| Compound | System | Functional | Interatomic distance in the Mo–S bond to the surface before momentum transfer [Å] | Length of the group's internal Mo-S bond before the kick [Å] | Average length of the Mo-F bonds within the group before the kick [Å] | S-S bond length within the group (before the kick) [Å] | Length of the group's internal F-S bond before the kick [Å] | Group Bader charge q_Bader before recoil [e] |
|---|---|---|---|---|---|---|---|---|
| MoS2 monolayer with 5.7 added F atoms/nm² | recoil ejection of MoF6S2 from the surface, kick along the outward normal to the group MoF6S2 as a whole, which has 1 Mo-S bond to the surface and whose Mo lies 2.59 Å below the highest atom, 1.40 nm² cell at 0 K | r2SCAN | 2.76 | 2.68 | 1.88 | 1.87 | 1.65 | -0.28 |